formula, functional, remark, result
film of P6₃/mmc BaAgSb(10-10) on Fm-3m BaSe(100), r2SCAN+rVV10, -, work of separation 0.631 J/m²; shortest distance across 2.54 Å; interface dipole 0.566 eV
film of Fm-3m Ca(111) on P6₃/mmc InSe(0001), r2SCAN+rVV10, this method failed a lab check: work of separation, work of separation 1.92 J/m²